First-principles data

am-InGaZnO4, O atom (neighbours Zn at 1.95 Å (which has 5 O), Zn at 2.00 Å (4 O), In at 2.05 Å (6 O); 3.69 Å from the defect) at an O vacancy holding one H (charge -1; as H on metal; the missing O was bonded to 1 In and 2 Zn; nearest metals Zn at 1.9 Å, In at 2.2 Å, Zn at 2.4 Å, Ga at 3.0 Å and Zn at 3.5 Å)
functional: r2SCAN ΔSCF
remark: not checked against measurements; a learned potential made the glass; metals trap two of the electrons, and in HSE06 such forms are almost never as stable as charge +1; without the cell's charged background, about 0.2 eV higher per unit of positive charge
core-level O 1s binding-energy shift (relative to its element's mean in the defect-free film): -1.09 eV